{"compound": "Mg5ZnGa4", "space_group": "P4/mmm", "system": "neutral Zn-on-Ga antisite (site 2 of 2), 40-atom cell", "method": "HSEsol", "DOS within ~0.4 eV of E_F [states/eV per atom]": 0.306}
{"compound": "MgY2Ga2", "space_group": "P4/mbm", "method": "LDA", "remark": "doubtful: it includes the strain energy of another functional's geometry", "formation enthalpy [eV/atom]": -0.59}